crystal, space group, theory, energy above the ground-state hull [meV atom⁻¹], mass density [g cm⁻³]
Rb2TiF5, Immm, r2SCAN+U, 5, 3.47
BaSr2CrF8, P-1, r2SCAN+U, 80, 4.34